compound; space group; theory; magnetization M [μ_B/atom]
AlCrO₆Pd; P4₂nm; r²SCAN; 0.00
AlScV; Imma; r²SCAN; 0.00
Bi2FeHfO6; P21/c; r²SCAN+U; 0.00
CrIr2Al8; Immm; r²SCAN; 0.00
Fe₂Ge₂Y; I4/mmm; r²SCAN; 1.06
Ag₆ScZr₂; R-3m; r²SCAN; 0.00
Cu₂La₆Mg; Immm; r²SCAN; 0.00
Fe₃Mo₆N₂Ni; P2₁; r²SCAN; 0.66
Na2Cu(CO3)2·3H2O; P21/c; r²SCAN+rVV10; 0.05
AcCe₂Na₃Te₆; C2/m; r²SCAN+rVV10; 0.00
Br₆Cl₂Fe₂In; P1; r²SCAN+U+rVV10; 0.00
KCo(HCO₂)₃; C2/c; r²SCAN+U; 0.21
Fe₃Mo₂Ni; P6₃/mmc; r²SCAN; 0.00
GdGe₂RhRu; I-4m2; r²SCAN; 1.45
Ag6CuF8; C2/m; r²SCAN; 0.07
CeGaTe₂; P2₁/m; r²SCAN+rVV10; 0.00